formula	space group	method	volume [Å³/atom]
Y2Ti3Mo5O24	P1	r²SCAN+rVV10	13
ScGa₅As	Pmm2, No. 25	r2SCAN	21
NaHg₄SbSe₃	P4̄3m, No. 215	r²SCAN+rVV10	29
Nb₃MnC	P4/nmm, No. 129	r2SCAN	15